We ran PBEsol on Ca4Zn3CdSi4 [Imm2] (remark: doubtful: the cell and its end members may not have kept one structure) and found that its CaZnSi–CaCdSi mixing energy (P63/mmc endmembers as reference) is 9.548 meV per atom.